{"formula": "C2H2AgClN2S2 (001)", "sg": "P2_12_12_1", "case": "H-terminated, with N beneath", "xc": "r2SCAN+rVV10", "surface energy [J/m²]": 0.16}
{"formula": "YRh2Ge2", "sg": "I4/mmm", "case": "(103) surface, ending in Rh over Ge", "xc": "DFT (r2SCAN)", "surface energy [J/m²]": 1.33}
{"formula": "CaNiGe2 (010)", "sg": "Cmcm", "case": "Ge-terminated, with Ca beneath", "xc": "DFT (r2SCAN)", "surface energy [J/m²]": 1.35}
{"formula": "FeNi4 (121)", "sg": "I4/m", "case": "FeNi4-terminated, with FeNi4 beneath", "xc": "DFT (r2SCAN)", "surface energy [J/m²]": 2.15}
{"formula": "Ti6O (10-10)", "sg": "P-31m", "case": "terminated by 2 Ti, with Ti2O beneath", "xc": "DFT (r2SCAN)", "surface energy [J/m²]": 2.13}
{"formula": "La3Pd4Ge4", "sg": "Immm", "case": "(114) surface, ending in Ge over Ge and LaPd", "xc": "DFT (r2SCAN)", "surface energy [J/m²]": 1.01}
{"formula": "GdTi2O5 (101)", "sg": "Pbam", "case": "Ti-terminated, with GdO2, pattern: 1 of 2 that end so beneath", "xc": "r2SCAN+U", "surface energy [J/m²]": 1.18}
{"formula": "LaZnPO", "sg": "P4/nmm", "case": "(101) surface, ending in P over ZnO", "xc": "DFT (r2SCAN)", "surface energy [J/m²]": 0.90}